A P dopant on a C site (site 1 of 3) in a sheet of PbSi₃C₃Sn (16.7% P) was studied in DFT (PBE) (remark: doubtful), where its E_vac − E_F equals 4.10 eV.